First-principles data

monoclinic hafnium dioxide in P2_1/c, Mo at an interstitial site (Mo_i), total magnetic moment 0 μB for q = 0 and 1 μB for q = -1, metastable configuration at q = 0
functional: DD-r2SCAN
remark: a lower electronic state was found; the carrier changes its orbital on the way; such barriers missed their lab check, and real ones can be far lower
Marcus barrier height for electron trapping at the defect with charge 0: 0.00 eV